DFT results

r2SCAN+rVV10 with HSE06 band edges predicts that rhombohedral germanium telluride (11-20) with a tetragonal Nb3Si2 (110) overlayer (remark: this method failed a lab check: a barrier's change between two metals on one substrate) has an electron barrier of 0.557 eV.
In the lab, Zr on C (diamond) shows a Schottky barrier for holes of 0.9 eV (single crystal, (100) face, oxygen-terminated surface, UPS). r2SCAN+rVV10 with HSE06 band edges gives P63/mmc Zr(0001) on Fd-3m C(111) (remark: this method failed a lab check: a barrier's change between two metals on one substrate) an electron barrier of 4.08 eV and a hole barrier of 1.23 eV.
r2SCAN with HSE06 band edges predicts that NiSi2 on InP(001) (remark: this method failed a lab check: a barrier's change between two contacts on one III–V crystal; this method failed a lab check: a barrier's change between two nitrides or other such compounds on Si or Ge) has an electron barrier of 0.426 eV and a hole barrier of 0.910 eV.
r2SCAN+rVV10 with HSE06 band edges gives cubic potassium fluoride (100) with a cubic gold (100) overlayer (remark: this method failed a lab check: a barrier's change between two metals on one substrate) an electron barrier of 4.73 eV and a hole barrier of 3.67 eV.
r2SCAN+rVV10 with HSE06 band edges gives graphite/molybdenum diselenide monolayer (remark: this method failed a lab check: a barrier's change between two contacts, against spectra) an electron barrier of 0.693 eV and a hole barrier of 1.11 eV.
Experiment gives Ag on SiO2 (amorphous) a Schottky barrier for electrons of 4.15 eV (film, zero oxide field, internal photoemission). r2SCAN+rVV10 with HSE06 band edges gives the silica (100) (rutile structure)–silver (111) interface an electron barrier of 2.16 eV.
r2SCAN+rVV10 with HSE06 band edges gives cubic gallium antimonide (110) with a rhombohedral diyttrium carbide (10-14) overlayer (remark: this method failed a lab check: a barrier's change between two metals on one substrate) an electron barrier of 0.268 eV and a hole barrier of 0.347 eV.
r2SCAN with hybrid band edges predicts that amorphous Hf0.8Zr0.2O1.22N0.52 on 4H-SiC (remark: a learned potential made the glass; this method failed a lab check: barrier for electrons) has an electron barrier of 0.0100 eV.
r2SCAN with HSE06 band edges gives IrGe on GaAs(110) (remark: this method failed a lab check: a barrier's change between two contacts on one III–V crystal; this method failed a lab check: a barrier's change between two nitrides or other such compounds on Si or Ge) an electron barrier of 0.718 eV and a hole barrier of 0.508 eV.
r2SCAN+rVV10 with HSE06 band edges gives I41/amd Sn(110) on I-42d CuInS2(101) (remark: this method failed a lab check: a barrier's change between two metals on one substrate) an electron barrier of 0.433 eV and a hole barrier of 0.756 eV.
r2SCAN+rVV10 with HSE06 band edges predicts that tetragonal barium ditelluride (112) with a cubic LuPd (100) overlayer (remark: this method failed a lab check: a barrier's change between two metals on one substrate) has an electron barrier of 0.458 eV and a hole barrier of 0.622 eV.
r2SCAN+rVV10 with HSE06 band edges predicts that orthorhombic InGaN2 (100) [wurtzite (11-20)] with a cubic aluminum (100) overlayer (remark: this method failed a lab check: a barrier's change between two metals on one substrate) has an electron barrier of -0.303 eV and a hole barrier of 1.90 eV.